DFT results

harmonic transition-state theory on RPBE//rev-vdW-DF2 run on surface decomposition of SiFI₂* to SiFI* + I* on the Si termination of TiSi₂(111) in the C54 phase finished: log10 of the forward rate constant in s⁻¹ (200 °C) = 11.8, log10 of the forward rate constant in s⁻¹ (300 °C) = 11.9, log10 of the forward rate constant in s⁻¹ (400 °C) = 12.0, log10 of the backward rate constant in s⁻¹ (300 °C, per site at unit coverages) = 10.6
scalar-relativistic r2SCAN run on two-atom system of uncharged Ga and Kr in free space, lowest electronic state found, head-on collision, by centre-of-mass energy (remark: not checked against measurements) finished: distance of closest approach (at 1 eV) = 2.331 Å, distance of closest approach (at 3 eV) = 2.016 Å, distance of closest approach (at 10 eV) = 1.671 Å, distance of closest approach (at 30 eV) = 1.372 Å, distance of closest approach (at 100 eV) = 1.061 Å, distance of closest approach (at 300 eV) = 0.818 Å
LAK on r2SCAN geometries run on amorphous In-Ga-Zn oxide (In:Ga:Zn = 3:2:1), O atom (neighbours Ga at 1.85 Å (which has 4 O), Zn at 1.96 Å (4 O), In at 2.07 Å (4 O); 3.66 Å from the defect) at an O vacancy holding one H (charge 0; as H on metal; the missing O was bonded to 3 In; nearest metals In at 2.0 Å, In at 2.3 Å, In at 2.5 Å, In at 3.0 Å and In at 3.5 Å) (remark: not checked against measurements; a learned potential made the glass; it may ionize in a larger cell; this form is never the stable one in HSE06) finished: isotropic ¹⁷O hyperfine coupling = -69.2 MHz, principal ¹⁷O hyperfine value (smallest in size) = -56.7 MHz, principal ¹⁷O hyperfine value (middle in size) = -57.3 MHz, principal ¹⁷O hyperfine value (largest in size) = -93.5 MHz
scalar-relativistic ωB97M-V run on two-atom system of uncharged Ge and Rb in free space, lowest electronic state found, head-on collision, by centre-of-mass energy (remark: not checked against measurements) finished: distance of closest approach (at 1 eV) = 2.267 Å, distance of closest approach (at 3 eV) = 2.036 Å, distance of closest approach (at 10 eV) = 1.710 Å, distance of closest approach (at 30 eV) = 1.410 Å, distance of closest approach (at 100 eV) = 1.095 Å, distance of closest approach (at 300 eV) = 0.834 Å
PBEsol ΔSCF on r2SCAN+rVV10 geometries run on amorphous SiO₂ with 4.1 OH groups/nm², O atom (in C4H10O2Si; bonded to C and Si; one of 2 alike) of the adsorbed product of the step O-H* + O-Si(OEt)3* → (O)2Si(OEt)2* + EtOH (earlier: Si(OEt)4 binds at O-H and loses OEt as EtOH), coverage 0.69 per nm² (remark: its lab check passed, but had no case like this; one small patch, and a learned potential made the glass; the surface is metastable, as it has a lower form; the product may have lower forms) finished: core-level O 1s binding energy (from the vacuum level of the adsorbate-free surface, calibrated to one measured line) = 538.15 eV, core-level O 1s binding-energy shift (relative to the substrate's own line) = -0.01 eV
transition-state theory on r2SCAN-D4//ωB97M-V with Lindemann falloff run on the gas-phase reaction Si2H6 → SiH4 + SiH2 (remark: the same calculation in ωB97M-V missed its lab check on main-group rates; the saddle lies below the separated products) finished: log10 of an upper bound on the rate constant in s⁻¹ (300 °C, in 100 Pa of N2) = -6.1
LAK on r2SCAN geometries run on amorphous In-Ga-Zn oxide (In:Ga:Zn = 1:2:1), Ga atom (bonded to 5 O at 1.88 to 2.08 Å), defect-free, quenched sample 4 (remark: such values missed their lab check; a learned potential made the glass) finished: quadrupole coupling C_Q of ⁷¹Ga = 10.7 MHz
r2SCAN on PBEsol geometries run on CoSi (P213), randomly placed interstitial N atoms, 12.0 per 100 lattice sites (remark: run without spin, though such a defect may be magnetic; not fully relaxed) finished: rough share of the projected density of states at the Fermi level (on Co) = 92 %, rough share of the projected density of states at the Fermi level (on Si) = 5 %, rough share of the projected density of states at the Fermi level (on N) = 4 %